Simulation summary

compound  case  method  remark  vacuum level at the polarization's positive face minus that at its negative face [eV]
isolated slab with 8 metal-atom layers built from bulk ferroelectric Pca21 HfO2 in the (011) orientation  polar axis c, with 3 H2O taken up on each face per 37 Å² cell  r2SCAN on r2SCAN+rVV10 geometries  not checked against measurements; sensitive to the arrangement of H  -2.51
isolated slab with 8 metal-atom layers built from bulk ferroelectric Pca21 ZrO2 in the (011) orientation  polar axis c, with 1 H2O taken up on each face and 1 × (H⁺ taken off on the positive face and H⁺ added on the negative face) per 38 Å² cell  LDA on r2SCAN+rVV10 geometries  not checked against measurements; sensitive to the arrangement of H  0.02
isolated slab with 8 metal-atom layers built from bulk ferroelectric Pca21 Hf0.5Zr0.5O2 in the (011) orientation  polar axis c, Hf and Zr in alternate planes, with 4 H2O taken up on each face and 1 × (H⁺ taken off on the positive face and H⁺ added on the negative face) per 37 Å² cell  r2SCAN+rVV10  not checked against measurements; some molecules are loosely bound and turn easily; sensitive to the arrangement of H  1.26
a free-standing (0001) film of 6 cation layers cut from wurtzite (P63mc) GaN  2×2 cell, with 3 × (NH2⁻ added on the positive face and H⁺ added on the negative face) per 35 Å² cell  r2SCAN+rVV10  not checked against measurements; sensitive to the arrangement of H  1.42
free-standing wurtzite (P6_3mc) AlN(0001) slab with 6 cation layers  2×2 cell, with 2 × (OH⁻ added on the positive face and H⁺ added on the negative face) per 33 Å² cell  r2SCAN+rVV10  not checked against measurements; unsure, as the film's gap is nearly or fully closed in r2SCAN+rVV10; sensitive to the arrangement of H  -3.04